Calculated properties

Ca₂Pd₆Sb₃ (space group P31m, No. 157) | rev-vdW-DF2 | DOS near E_F (about ±0.4 eV): 0.402 states/eV per atom
KAgSiF6 (space group P312), neutral K interstitial, 27-atom cell, from the pure elements | HSE06 (remark: doubtful: it includes the strain energy of another functional's geometry) | formation energy: -0.43 eV
BaCaScTaO₆ (space group F4̄3m, No. 216) | LDA (remark: doubtful: the cell and its end members may not have kept one structure) | E_mix (ref. Ba₂ScTaO₆ and Ca₂ScTaO₆, both Fm3̄m): 11.29 meV per atom
Zn₇S₄Se₃ (space group R3m, No. 160), phosphorus at the selenium position (P_Se) (site 1 of 3), substitution level 1/9 | HSE06 | calculated maximum gap around the Fermi energy: 2.282 eV | calculated E_gap (HOMO-LUMO): 0.000 eV
Cu₂HgGeS₂Te₂ (space group Fmm2, No. 42), zinc at the copper position (Zn_Cu), substitution level 1/8 | HSE06 | DOS near E_F (about ±0.4 eV): 0.121 states/eV per atom
Mg₅Pd (space group P31m, No. 157), platinum at the palladium position (Pt_Pd), substitution level 1/12 | PBEsol | energy of substitution: -0.45 eV
Ta4Hf3VC6 (space group P1) | SevenNet-l3i5 (machine-learned potential) | volume per atom: 12.9 Å3/atom
2H-AlN, sodium at the aluminum position (Na_Al), substitution level 1/24 | r²SCAN50 | net magnetic moment of the simulation cell (spin only): 2 Bohr magnetons